First-principles data

crystal & case & method & remark & result \\
\hline
amorphous HfO$_2$ film on amorphous InGaZn$_4$O$_7$ & model's only O atom bonded to two Ga, one In and one Zn in the amorphous InGaZn4O7 in a stack & PBEsol on HSE06 geometries & atoms' shifts narrowly missed their lab check; one small model of the interface & initial-state XPS shift of the O 1s line relative to its mean position within the amorphous InGaZn$_4$O$_7$ -0.11 eV \\
(0001)-oriented wurtzite Al$_{0.67}$Sc$_{0.33}$N between shorted (111)-oriented platinum electrodes & 8 cation planes thick, ordered alloy with zigzag chains of the rarer cation, fcc Pt strained to fit the film, abrupt single-domain model, with 2/3 N added for each outermost cation at its top interface, polarized away from the top interface, at the interface that the polarization points away from & r²SCAN+rVV10 & not checked against measurements; an electrode reconstructed & areal density of N(film)–Pt(electrode) contacts 25.3 per nm²; minimum N(film)–Pt(electrode) interatomic distance d$_{min}$ 1.92 Å; mean contact distance between the film's nitrogen and the electrode's platinum atoms 2.03 Å; areal density of Al(film)–Pt(electrode) contacts 3.6 per nm²; minimum Al(film)–Pt(electrode) interatomic distance d$_{min}$ 2.99 Å; mean contact distance between the film's aluminum and the electrode's platinum atoms 2.99 Å \\
clean (100)-oriented TiN surface & reaction [C6H5N]H* + Ru(EtCp)(dmpd) → [C6H5N]Ru(EtCp)* + Hdmpd (Ru(EtCp)(dmpd) = (2,4-dimethylpentadienyl)(ethylcyclopentadienyl)ruthenium) at a full inhibitor layer of aniline (bound by aniline → C6H6N* + ½ H2; 4.5 per nm²), less one molecule per cell,, 1.78 nm² surface unit cell & r²SCAN+rVV10 & not checked against measurements; from a constrained structure, not a true saddle; its electronic state is in doubt & reaction barrier from the adsorbed state 4.93 eV \\
gaseous YOF & name: fluorooxoyttrium & PBE0-D3(BJ)//ωB97X-D3(BJ) & not checked against measurements & IP_vert 9.02 eV; IE_ad 8.45 eV; E(neutral) − E(anion) with both at the neutral equilibrium geometry 1.20 eV; adiabatic electron affinity (AEA) 1.24 eV; anion VDE 1.32 eV \\